{"formula": "rock-salt InSb", "sg": "Fm3̄m", "xc": "MS2", "remark": "doubtful", "mean Fermi velocity [10⁵ m/s]": 10.25}
{"formula": "MoC", "sg": "Fm-3m", "case": "on the lattice of VC", "xc": "DFT (PBE)", "remark": "doubtful", "mean Fermi velocity [10⁵ m/s]": 6.993}
{"formula": "TaN", "sg": "P6₃mc", "xc": "r2SCAN+rVV10", "remark": "doubtful", "mean Fermi velocity [10⁵ m/s]": 2.503}
{"formula": "Pd₃Rh", "sg": "Pm3̄m", "xc": "PW91", "remark": "doubtful", "mean Fermi velocity [10⁵ m/s]": 2.477}
{"formula": "L12 YAl₃", "xc": "DFT (PBEsol)", "remark": "doubtful", "mean Fermi velocity [10⁵ m/s]": 7.771}
{"formula": "simple cubic Sb", "xc": "PBEsol+D3(BJ)", "mean Fermi velocity [10⁵ m/s]": 16.08}
{"formula": "HgGeN₂", "sg": "P6̄m2", "case": "on the lattice of HgSiN2", "xc": "DFT-LDA", "mean Fermi velocity [10⁵ m/s]": 3.685}
{"formula": "NiCu", "sg": "Cmmm", "xc": "DFT (PBE)", "mean Fermi velocity [10⁵ m/s]": 3.334}